diamond-cubic Ge (Fd-3m), Al on Ge's site next to N on Ge's site, at the measured lattice, charge -1, spin 1/2, about Cs symmetry, nucleus: Ge with 4 Ge at 2.45 Å, 4.05 Å from the atom with the most spin, mean of 2 alike by r2SCAN on HSE06 geometries (remark: this charge is never the stable one; the isotropic part lacks core polarization) -> ⁷³Ge isotropic HF parameter a -15.0 MHz, ⁷³Ge dipolar hyperfine constant T (A∥ = a$_{iso}$ + 2T) -1.95 MHz
wurtzite GaN (P6$_{3}$mc), Ge atom occupying a Ga lattice site complexed with a Ca atom occupying a Ga lattice site (Ge$_{\mathrm{Ga}}$–Ca$_{\mathrm{Ga}}$), charge +1, spin 1/2, about C1 symmetry, nucleus: Ge with 4 N at 1.83 to 1.89 Å, part of the defect, 4.92 Å from the atom with the most spin by DD-PBE0 on HSE06 geometries (remark: the isotropic part lacks core polarization) -> ⁷³Ge isotropic HF parameter a 0.13 MHz, ⁷³Ge dipolar hyperfine constant T (A∥ = a$_{iso}$ + 2T) -0.02 MHz
zinc-blende SiGe (F-43m), Fe on Si's site, an ordered alloy, charge -2, spin 2, about Td symmetry, nucleus: Ge with 4 Si at 2.39 to 2.40 Å, 6.06 Å from the atom with the most spin, mean of 12 alike by DD-PBE0 on HSE06 geometries (remark: the isotropic part lacks core polarization) -> ⁷³Ge isotropic HF parameter a -0.79 MHz, ⁷³Ge dipolar hyperfine constant T (A∥ = a$_{iso}$ + 2T) -0.29 MHz
corundum (Al$_{2}$O$_{3}$), Ge atom occupying an Al lattice site complexed with a C atom occupying an Al lattice site (Ge$_{\mathrm{Al}}$–C$_{\mathrm{Al}}$), charge -1, spin 1/2, about C3 symmetry, nucleus: Ge with 3 O at 1.89 Å and 1 C at 1.91 Å, part of the defect and with the most spin by PBEsol on HSE06 geometries (remark: this charge is never the stable one; the isotropic part lacks core polarization) -> ⁷³Ge isotropic HF parameter a -797 MHz, ⁷³Ge dipolar hyperfine constant T (A∥ = a$_{iso}$ + 2T) -18.7 MHz
hexagonal La2O3 (P-3m1), Ge on La's site next to interstitial O, charge +2, spin 1/2, about C1 symmetry, nucleus: Ge with 4 O at 1.76 to 1.81 Å, part of the defect, 2.79 Å from the atom with the most spin by DD-PBE0 on HSE06 geometries (remark: the isotropic part lacks core polarization) -> ⁷³Ge isotropic HF parameter a 1.54 MHz, ⁷³Ge dipolar hyperfine constant T (A∥ = a$_{iso}$ + 2T) -0.03 MHz
α-quartz GeO$_{2}$ (P3$_{1}$21), H at an interstitial site complexed with an Y atom occupying a Ge lattice site (H$_{\mathrm{i}}$–Y$_{\mathrm{Ge}}$), charge +1, spin 1/2, about C1 symmetry, nucleus: Ge with 4 O at 1.72 to 1.79 Å, 1.79 Å from the atom with the most spin by r2SCAN on HSE06 geometries (remark: a lower, rearranged state exists; the isotropic part lacks core polarization) -> ⁷³Ge isotropic HF parameter a 24.7 MHz, ⁷³Ge dipolar hyperfine constant T (A∥ = a$_{iso}$ + 2T) 0.47 MHz
cubic Y$_{2}$O$_{3}$ (Ia$\bar{3}$), H at an interstitial site complexed with a Ge atom occupying an Y lattice site (H$_{\mathrm{i}}$–Ge$_{\mathrm{Y}}$), charge -1, spin 1/2, on the Y site with 6 O at a mean 2.28 Å, about C1 symmetry, nucleus: Ge with 2 O at 1.92 to 1.93 Å, part of the defect and with the most spin by DD-PBE0 on HSE06 geometries (remark: this charge is never the stable one; the isotropic part lacks core polarization) -> ⁷³Ge isotropic HF parameter a 42.2 MHz, ⁷³Ge dipolar hyperfine constant T (A∥ = a$_{iso}$ + 2T) -30.8 MHz
wurtzite AlN (P63mc), Ge on Al's site next to interstitial H, charge -1, spin 1/2, about Cs symmetry, nucleus: Ge with 1 H at 1.66 Å and 3 N at 2.01 to 2.10 Å, part of the defect and with the most spin by PBEsol on HSE06 geometries (remark: this charge is never the stable one; the isotropic part lacks core polarization) -> ⁷³Ge isotropic HF parameter a -825 MHz, ⁷³Ge dipolar hyperfine constant T (A∥ = a$_{iso}$ + 2T) -3.47 MHz
beta-Ga$_{2}$O$_{3}$, Ge atom occupying a Ga lattice site complexed with a Fe atom occupying a Ga lattice site (Ge$_{\mathrm{Ga}}$–Fe$_{\mathrm{Ga}}$), charge +1, spin 5/2, on the Ga site with 4 O at a mean 1.84 Å and the Ga site with 6 O at a mean 2.00 Å, about C1 symmetry, nucleus: Ge with 4 O at 1.75 to 1.77 Å, part of the defect, 3.51 Å from the atom with the most spin by DD-PBE0 on HSE06 geometries (remark: the isotropic part lacks core polarization) -> ⁷³Ge isotropic HF parameter a -0.33 MHz, ⁷³Ge dipolar hyperfine constant T (A∥ = a$_{iso}$ + 2T) -0.06 MHz
diamond cubic Si, Te on a lattice site complexed with Ge on a lattice site (Te$_{\mathrm{Si}}$–Ge$_{\mathrm{Si}}$), charge +1, spin 1/2, about C3v symmetry, nucleus: Ge with 3 Si at 2.37 to 2.38 Å and 1 Te at 2.73 Å, part of the defect and with the most spin by DD-PBE0 on HSE06 geometries (remark: probably depends on the cell's size; sensitive to the k-mesh; rough, as it's sensitive to the k-mesh; the isotropic part lacks core polarization) -> ⁷³Ge isotropic HF parameter a -1.11 MHz, ⁷³Ge dipolar hyperfine constant T (A∥ = a$_{iso}$ + 2T) -4.21 MHz